First-principles data

TiReTe4 [#187] was studied in SCAN (remark: doubtful: it includes the strain energy of another functional's geometry), where its formation energy per atom equals -0.24 eV/atom.